{"compound": "SiCO4", "space_group": "P21, no. 4", "system": "-1.2% biaxial strain in the (001) plane", "method": "DFT-PBEsol", "computed direct band gap [eV]": 6.309}
{"compound": "GeSiN2", "space_group": "P3m1, no. 156", "method": "DFT-HSE06", "computed direct band gap [eV]": 2.114}
{"compound": "Cd4SeSTe2", "space_group": "Pm, no. 6", "system": "+2.4% biaxial strain in the (001) plane", "method": "DFT-HSE06", "computed direct band gap [eV]": 0.484}
{"compound": "wurtzite ZnO", "space_group": "P63mc", "system": "at 8 GPa", "method": "GW (G₀W₀@PBE)", "computed direct band gap [eV]": 2.183, "experiment": "ZnO (wurtzite, P63mc) at ambient pressure: band gap 3.4 eV (300 K)"}
{"compound": "TiZrHf2O8", "space_group": "C222, no. 21", "method": "PBE0", "computed direct band gap [eV]": 5.299}
{"compound": "Pb2HfTiO6", "space_group": "P4mm", "method": "DFT-PBEsol", "computed direct band gap [eV]": 2.756}
{"compound": "Ge3Si", "space_group": "P-6m2, no. 187", "method": "DFT-HSE06", "computed direct band gap [eV]": 0.560}
{"compound": "TiLaAgO4", "space_group": "I4mm, no. 107", "method": "HSEsol", "computed direct band gap [eV]": 3.717}